First-principles data

Crystal  Symmetry  Method  Remark  Mixing enthalpy with respect to Imma ScZr2NbC4 and Imma ScTi2NbC4 [meV per atom]
monoclinic ordered ScZr1.5Ti0.5NbC4  C2/m, no. 12  HSE12s+SOC  doubtful: it includes the strain energy of another functional's geometry  18.57